Calculations on monoclinic Ti₂TaNbCo₄Al₄ in #8 with r2SCAN yield an atomic volume of 13.8 Å^3/atom.
With PBEsol, we obtain for NaHgSe in C2/m (+1% uniaxial strain along [001]) an atomic volume of 27.6 Å^3/atom.
With r2SCAN, we obtain for rhombohedral InGa₆As₇ in #160 an atomic volume of 23.6 Å^3/atom.
Calculations on tetragonal carbon ditelluride in #136 (pressurized to 1.5 GPa) with rev-vdW-DF2 yield an atomic volume of 30.5 Å^3/atom.
With PET-OMAD-S (machine-learned potential), we obtain for triclinic Sn₄SiCGe₄ in #1 an atomic volume of 23.7 Å^3/atom.
Calculations on orthorhombic Mo₃RuCN in #44 ([100] axis strained uniaxially by +1%) with r2SCAN yield an atomic volume of 12.1 Å^3/atom.
With SevenNet-l3i5 (machine-learned potential), we obtain for tetragonal Cu₂ZnGaTe₄ in #82 ([100] axis strained uniaxially by -1%) an atomic volume of 27.8 Å^3/atom.
Calculations on hexagonal ScCo₂C in #180 (pressurized to 10 GPa) with PBEsol yield an atomic volume of 10.6 Å^3/atom.